Computed values

According to hybrid DFT (HSE06), O vacancy in La4Zr3O12 (P1) (site 1a at 0.66 0.49 0.18) has a (+2/+1) CTL above the VBM of 4.13 eV, a (+2/+1) CTL below the CBM of 1.34 eV, a (+1/0) CTL above the VBM of 4.42 eV, a (+1/0) CTL below the CBM of 1.05 eV, a (0/−1) CTL above the VBM of 4.73 eV and a (0/−1) CTL below the CBM of 0.74 eV.
At the DFT (r2SCAN) level, a (001) slab of O3RuSr (Pnma, orthorhombic) (terminated by 2 O, with O beneath) shows a surface energy per unit area of 1.35 J/m^2.
According to DFT (r2SCAN), the (101) surface of Pd2US4 (I41/a) (ending in S over S and US, from the bulk band edges) has a conduction band minimum below the vacuum level of 5.31 eV.
According to hybrid DFT (HSE06), a vacancy of P next to interstitial H in zinc-blende GaP (F-43m) (remark: v_P–H_i(-2) can rearrange into a lower defect; v_P–H_i can rearrange into a lower defect) has a M_tot (q = -2) of 0 μB.
According to hybrid DFT (HSE06), the (101) surface of C12H22CaO14 (C2) (ending in H (out of HO2) over O, H, 2 H, 2 O (out of HO2) and H, from the bulk band edges) has a conduction band minimum below the vacuum level of 1.06 eV.
According to r2SCAN with HSE06 band edges, a F dopant on a S site in Cu10S13Te4 (Cm, monoclinic) (4b (0.37 0.37 0.52), allowed μ_i giving the lowest defect E_form) (remark: further charges may be stable) has a formation energy (E_F = E_g/2) of 1.13 eV.
At the r2SCAN+U+rVV10 level, F3Ni (C2/m, monoclinic) shows a repeat distance per layer in the bulk of 4.36 Å and a distance of closest approach between atoms of different layers of 2.80 Å.
At the DFT (r2SCAN) level, a (231) slab of B2BeC2 (Pmmn, orthorhombic) (BeB4-terminated, with BeC4 and BeB4 beneath) shows a Δz of surface Be (positive away from the slab center) of -0.34 Å.